DFT (PBEsol) gives wurtzite BeO (#186) (biaxial ε∥ = +1.6%, (10-10) plane) an energy relative to the unstrained cell of 4.972 meV/atom and a mean in-plane stress, positive in tension of 7.476 GPa. DFT (PBE) gives SrPt2As2 (#129) (ε_[100] = +1.5%, uniaxial) (remark: doubtful: the k-mesh, or the interpolation on it, may be too coarse) a density of states within about 0.2 eV of the Fermi level of 0.608 states/eV per atom.